Crystal & Symmetry & Functional & Remark & Result \\
\hline
ordered Zn0.5Cd0.5Se & P4mm, no. 99 & rev-vdW-DF2 & - & ρ 5.473 g cm⁻³; average nearest-neighbor distance ⟨d_NN⟩ 2.616 Å; length of lattice vector a 5.122 Å; length of lattice vector c 3.883 Å; ⟨d_NN⟩ (Zn site, 4-fold coordination) 2.575 Å \\
Mn3S4 & Fd-3m & PBE & not the ground state & ρ 3.747 g cm⁻³; average nearest-neighbor distance ⟨d_NN⟩ 2.379 Å; length of lattice vector a 10.13 Å; Mn-site bond distance averaged over the first neighbor shell 2.420 Å \\
GaO3Ti & R-3, no. 148 & PBEsol & - & ρ 5.435 g cm⁻³; average nearest-neighbor distance ⟨d_NN⟩ 1.942 Å; length of lattice vector a 5.000 Å; length of lattice vector c 14.02 Å; ⟨d_NN⟩ (Ti site, 6-fold coordination) 2.038 Å \\
Mg4SSeTe2 & I4/mmm, no. 139 & PBE & - & ρ 4.148 g cm⁻³; average nearest-neighbor distance ⟨d_NN⟩ 2.682 Å; length of lattice vector a 5.699 Å; length of lattice vector c 22.85 Å \\
GeSb2Se5Sn & R3m, no. 160 & rev-vdW-DF2 & - & ρ 5.706 g cm⁻³; average nearest-neighbor distance ⟨d_NN⟩ 2.796 Å; length of lattice vector a 4.045 Å; length of lattice vector c 51.12 Å; Se-site bond distance averaged over the first neighbor shell 2.889 Å \\
HfMoSe4 & P-3m1, no. 164 & PBE+D3(BJ) & - & ρ 7.471 g cm⁻³; average nearest-neighbor distance ⟨d_NN⟩ 2.604 Å; length of lattice vector a 3.457 Å; length of lattice vector c 25.35 Å; ⟨d_NN⟩ (Hf site, 6-fold coordination) 2.643 Å \\
Al3As2Sb & P3m1, no. 156 & PBE & - & ρ 3.796 g cm⁻³; average nearest-neighbor distance ⟨d_NN⟩ 2.515 Å; length of lattice vector a 4.171 Å; length of lattice vector c 10.23 Å; ⟨d_NN⟩ (Al site, 4-fold coordination) 2.558 Å \\
CuIO3 & P63 & PBEsol & - & ρ 5.639 g cm⁻³; average nearest-neighbor distance ⟨d_NN⟩ 1.882 Å; length of lattice vector a 5.632 Å; ⟨d_NN⟩ (Cu site, 6-fold coordination) 2.345 Å \\